cubic Mo (molybdenum) [No. 229], vacancy; GGA-PBEsol (remark: the same calculation in r2SCAN missed its lab check on diffusion in compounds, but not in pure metals); defect formation energy: 3.02 eV
cyclo[CCCH₂CH₂CHCHCH₂CH₂](ads) on Ru(0001); rev-vdW-DF2 (remark: this method missed its lab check); formation energy referenced to gas-phase CH₄ and H₂: 6.08 eV